Calculated properties

Compound; Symmetry; Case; Functional; Remark; Result
Ba2SrCa; P4/mmm; La substituting for Sr, 1 in 8; BLYP; -; average DOS within approximately ±0.4 eV of the Fermi level 1.329 states/eV per atom
YAg8Al4; C2/m, monoclinic; -; DFT-r2SCAN; -; average DOS within approximately ±0.4 eV of the Fermi level 0.317 states/eV per atom
Ir2O2F3; C2/c; -; BEEF-vdW; -; average DOS within approximately ±0.4 eV of the Fermi level 0.425 states/eV per atom
Ir3NiB3; R-3; -; DFT-HSE06; -; average DOS within approximately ±0.4 eV of the Fermi level 0.265 states/eV per atom
Ti6PdIn; Pm-3; -; BLYP; -; average DOS within approximately ±0.4 eV of the Fermi level 1.339 states/eV per atom
La2Pt3Zn2; P21/m; neutral La interstitial, 28-atom cell; AM05; -; average DOS within approximately ±0.4 eV of the Fermi level 0.527 states/eV per atom
Mg2Ga; P-62c, hexagonal; Sn_Mg (13-fold site), 2.78% Sn-doped; DFT-PBEsol; -; average DOS within approximately ±0.4 eV of the Fermi level 0.356 states/eV per atom
Ru3Rh; P-6m2, hexagonal; -; SCAN; -; average DOS within approximately ±0.4 eV of the Fermi level 0.839 states/eV per atom
Y4BiAs2Se; P2/m, monoclinic; -; r2SCAN+D3(BJ)-ATM; -; average DOS within approximately ±0.4 eV of the Fermi level 0.261 states/eV per atom
SnTe2; C2/m, monoclinic; Bi_Te, sublattice concentration 1/16; r2SCAN+rVV10; -; average DOS within approximately ±0.4 eV of the Fermi level 0.512 states/eV per atom
Nb2Mn3Pt; P6_3/mmc, hexagonal; Pd_Pt, sublattice concentration 1/6; DFT-r2SCAN; -; average DOS within approximately ±0.4 eV of the Fermi level 0.912 states/eV per atom
1T-VS2; -; Te_V, 25% Te-doped; mBEEF; -; "average DOS within approximately ±0.4 eV of the Fermi level 0.346 states/eV per atom; spin polarisation near the Fermi level 75.87 %; total magnetic moment per cell 3 Bohr magnetons; highest spin moment of any atom 1.494 Bohr magnetons"
YNi4B; P6/mmm, hexagonal; -; TPSS; -; average DOS within approximately ±0.4 eV of the Fermi level 0.568 states/eV per atom
FeNbGe2; P4/nmm, tetragonal; Ti_Nb, sublattice concentration 1/8; DFT-PBEsol; -; "average DOS within approximately ±0.4 eV of the Fermi level 0.630 states/eV per atom; spin polarisation near the Fermi level -24.17 %; total magnetic moment per cell 20.91 Bohr magnetons; highest spin moment of any atom 2.480 Bohr magnetons"
W2TiSi2C5; P3m1, trigonal; Ga_Si (site 2 of 2), sublattice concentration 1/8; DFT-r2SCAN; -; average DOS within approximately ±0.4 eV of the Fermi level 0.354 states/eV per atom
La2NiIn10; I4/mmm, tetragonal; neutral In_La, calculated in a cell of 26 atoms; vdW-DF-cx; doubtful; average DOS within approximately ±0.4 eV of the Fermi level 0.386 states/eV per atom
YRuCo2Ga4; R-3m; -; DFT-r2SCAN; -; average DOS within approximately ±0.4 eV of the Fermi level 0.539 states/eV per atom
TiRuGe; Pnma, orthorhombic; Si_Ge, sublattice concentration 1/8; optB88-vdW; -; average DOS within approximately ±0.4 eV of the Fermi level 0.591 states/eV per atom
Mn6Co6WGe5; P-62m, hexagonal; middle dopant–dopant configuration; BEEF-vdW; -; "average DOS within approximately ±0.4 eV of the Fermi level 0.891 states/eV per atom; spin polarisation near the Fermi level -16.15 %; highest spin moment of any atom 2.705 Bohr magnetons"
Mg2Cu3P; P6_3/mmc, hexagonal; Ag_Mg, sublattice concentration 1/12; DFT-r2SCAN; -; average DOS within approximately ±0.4 eV of the Fermi level 0.193 states/eV per atom
Nb5SnGe2; Fmmm, orthorhombic; W_Nb (site 2 of 3), sublattice concentration 1/20; DFT-r2SCAN; -; average DOS within approximately ±0.4 eV of the Fermi level 0.448 states/eV per atom
BaPdP; P213; neutral Pd-on-P antisite, 24-atom cell; r2SCAN+SOC; -; average DOS within approximately ±0.4 eV of the Fermi level 0.409 states/eV per atom
Ti2TaMo6; C2/m, monoclinic; neutral V_Ti, calculated in a cell of 27 atoms; DFT-PBEsol; -; average DOS within approximately ±0.4 eV of the Fermi level 0.840 states/eV per atom
WP2; Cmc2_1, orthorhombic; Al_W, 8.33% Al-doped; DFT-r2SCAN; -; average DOS within approximately ±0.4 eV of the Fermi level 0.200 states/eV per atom